Computed values

We ran r²SCAN+rVV10 on rev-vdW-DF2 geometries on an ordered monolayer of the phosphonic acid C12H27O3P (R-PO(OH)2 → RPO3H* + H*, R = dodecyl, H* on a surface anion) on bare α-Al2O3(0001) (2.56 molecules per nm², 1 per cell) (remark: this kind of calculation missed its lab check; such changes were mostly too negative; protons moved, so the layer isn't quite the equation's product; includes a rearrangement of the surface) and found that its change in work function on coating (the step in the vacuum level, with no band bending) is -0.26 eV. When an ordered monolayer of the thiol C12H23F3S (R-SH → RS* + ½ H2, R = 12,12,12-trifluorododecyl) on clean Ru(0001) (surface density 4.54 molecules per nm², 2 in each cell) is calculated with rev-vdW-DF2 (remark: this kind of calculation missed its lab check; such changes were mostly too negative), the change in work function on coating is 0.20 eV. We ran optB88-vdW on rev-vdW-DF2 geometries on an ordered monolayer of the alkyne C20H38 (R-C≡CH → RCC* + ½ H2, R = octadecyl) on bare Mo(110) (4.77 molecules per nm², 1 per cell) (remark: this kind of calculation missed its lab check; such changes were mostly too negative; noisy by about 0.05 eV) and found that its change in work function on coating is -0.82 eV. When an ordered monolayer of the carboxylic acid C7HF5O2 (R-COOH → RCOO* + ½ H2, R = pentafluorophenyl) on bare Cu(111) (3.04 molecules per nm², 1 per cell) is calculated with rev-vdW-DF2 (remark: this kind of calculation missed its lab check; such changes were mostly too negative), the change in work function on coating is 0.06 eV.